crystal	space group	case	theory	shortest sulfur-ruthenium distance [angstrom]	shortest sulfur-aluminum distance [angstrom]	distance from S to the nearest ideal Al lattice site (vacant) [angstrom]
AlRu	No. 221	S trapped at a vacancy of Al, S next to 8 Ru and 6 Al	r²SCAN	2.47	3.10	0.00